Calculated properties

AlNi₃Ru₂Si₄ (Cmmm) by revTPSS (remark: doubtful: it includes the strain energy of another functional's geometry) → ΔH_f -0.61 eV/atom
As₃Bi₆SbSe₄ (P1) by PBEsol → ΔH_f -0.10 eV/atom
PdRh₂Ru (R3̄m) by HSE06 (remark: doubtful: it includes the strain energy of another functional's geometry) → ΔH_f 0.03 eV/atom
Au₆MgPd (Fmmm) by PBEsol → ΔH_f -0.25 eV/atom
Ge2SnCl4F4 (C2/m) by rev-vdW-DF2 → ΔH_f -1.63 eV/atom
B4PAs2Sb (R3m) by PBEsol → ΔH_f 0.05 eV/atom
CsLiTeCl6 (P312) by HSE06 (remark: doubtful: it includes the strain energy of another functional's geometry) → ΔH_f -1.25 eV/atom
ordered BeGe₀.₅Si₀.₅P₂ (I4̄) by PBEsol → ΔH_f -0.34 eV/atom
AsFe₃ (Pm3̄m) by LDA (remark: doubtful) → ΔH_f -0.04 eV/atom
AlCuIrTi (F4̄3m) by r2SCAN → ΔH_f -0.72 eV/atom
AlY₆Zn₅ (Cmmm) by PBEsol → ΔH_f -0.37 eV/atom
MoNb₃Ta (P1̄) by HSE06 (remark: doubtful: it includes the strain energy of another functional's geometry) → ΔH_f -0.07 eV/atom
As₄Cd₂Ge (Pnma) by LDA → ΔH_f -0.04 eV/atom
Cd8Mg2SeSTe8 (P1) by r2SCAN → ΔH_f -0.71 eV/atom
Hf₄N₅ (I4/m) by LDA (remark: doubtful: it includes the strain energy of another functional's geometry) → ΔH_f -2.28 eV/atom
GeLa₃S₂ (P3̄m1) by LDA (remark: doubtful: it includes the strain energy of another functional's geometry) → ΔH_f -1.78 eV/atom
Au₂Bi₂O₂SSe (Imma) by PBEsol → ΔH_f -0.66 eV/atom
Ag3AuAl4O8 (Imm2) by SevenNet-l3i5 (machine-learned potential) → ΔH_f -1.95 eV/atom
InMg₈Pd₂Pt₄Zn (P2/m) by PET-MAD-S 1.6 (machine-learned potential) → ΔH_f -0.69 eV/atom
IrO₆RhSr (P312) by PBEsol → ΔH_f -1.31 eV/atom
Ga₅IrSc₃ (P6̄2m) by PBEsol → ΔH_f -0.77 eV/atom
Fe₆MnNi₇ (P4/mmm) by SevenNet-l3i5 (machine-learned potential) → ΔH_f -0.08 eV/atom
ordered Mg₀.₅Hg₀.₂₅Zn₀.₂₅Se (I4̄2m) by SCAN+rVV10 → ΔH_f -0.94 eV/atom
CaPdPtAu4 (I-4m2) by PBEsol → ΔH_f -0.39 eV/atom